When RuAl in Pm-3m is calculated with r²SCAN, the bulk density of states at the Fermi level is 0.773 states/(eV atom).
We ran r²SCAN on titanium trialuminide (Al₃Ti) in I4/mmm (D0₂₂ phase) and found that its bulk density of states at the Fermi level is 0.395 states/(eV atom).
When RhSi in Pnma is calculated with RPBE on rescaled r²SCAN geometries, the bulk density of states at the Fermi level is 0.300 states/(eV atom).